Calculated properties

According to PBEsol, Ti8NbVCo2 (#139) (biaxial ε∥ = +3%, (001) plane) has a strain normal to the (001) plane of -3.384 %. At the PBEsol level, anatase TiO2 (#141) (biaxial ε∥ = -1.6%, (001) plane) shows a strain normal to the (001) plane of 2.635 %. At the PBEsol level, ScSnTe (#129) (biaxial ε∥ = +0.5%, (001) plane) shows a strain normal to the (001) plane of -0.320 %. At the r²SCAN level, ordered TlCd0.5Zn0.5F3 (#123) (biaxial ε∥ = -1.2%, (001) plane) shows a strain normal to the (001) plane of 0.969 %.